{"formula": "PdSr3Ba2", "sg": "Immm", "case": "(100)-oriented surface, film thickness 11.0 Å", "xc": "HSE06", "work function [eV]": 2.5}
{"formula": "Ti3HfCN3", "sg": "Amm2", "case": "Zr substituting for Ti (next to 1 C and 5 N), 8.33% Zr", "xc": "PBEsol", "DOS within ~0.4 eV of EF [states/eV per atom]": 0.345}
{"formula": "Pd3PtTe8", "sg": "P-3m1", "case": "point defect Fe_Pd (site 2 of 2), 1 out of 9", "xc": "HSE06", "energy of substitution [eV]": 1.7}
{"formula": "CaLaPdCu", "sg": "F-43m", "case": "Ba substituting for La, 1 in 8", "xc": "r2SCAN", "remark": "doubtful", "energy of substitution [eV]": 0.7}